Calculated properties

Within r2SCAN, a (11-20) film of InAl2N3 (about 10 Å thick (on the ordered crystal's own axes)) is found to have an electron affinity of 3.81 eV.